reactant complex (RC) of HfCl4(g) + cyclo[OSiH2OSiH2OSiH2](g) → Hf(OSiH2OSiH2OSiH2Cl)Cl3(g), singlet; second reactant: a molecular model of a siloxane ring of three Si; surface modeled: silica by ωB97M-V//ωB97X-D3(BJ) (remark: not checked against measurements) => enthalpy relative to the separated reactants at 298 K -49.9 kJ/mol
the reaction Ir(CH2CHCH2)3* + O* → Ir(CH2CHCH2)2(CH2CHCH)* + OH* on Ir(211) by optB88-vdW//rev-vdW-DF2 (remark: this method puts whole depositions too far uphill) => reaction energy with each species adsorbed separately -0.49 eV
wurtzite-type ZnO with magnesium substituted on 66.7% of the cation sites, (0001)-oriented film at -3% epitaxial strain, biaxial, one Mg32Zn16O48 special quasirandom structure, uniform switching through the hexagonal layered (h-BN-type) phase by r²SCAN (remark: not checked against measurements) => switching barrier Eb 241.0 meV per formula unit, energy offset of the reversed-polarization state from the starting state, without dopant migration -0.2 meV per formula unit
aqueous cleavage of the Si-C bond of Si(OH)3-C2H5 (a cluster model of a low-k film, as made or after a plasma) by water, 3 further explicit waters, in pure water, dissociative path by r²SCAN-D4/SMD//B3LYP-D4 (remark: this method missed its lab check; the change with temperature is unreliable) => log10(k_Eyring/s⁻¹) per bond at 80 °C in pure water -14.9, log10(k_Eyring/s⁻¹) per bond at 160 °C in pure water -11.4